DFT results

Q: What does r2SCAN meta-GGA give for Ni substituting for Pt in Ir3Pt in P4/mmm (1 in 8)?
A: The density of states within about 0.4 eV of the Fermi level is 1.041 states/eV per atom.

Q: What does HSE06 hybrid DFT give for a neutral In-on-Hg antisite (11-fold site) in Ba3Hg10In in C2/m (28-atom cell)?
A: The density of states within about 0.4 eV of the Fermi level is 0.406 states/eV per atom.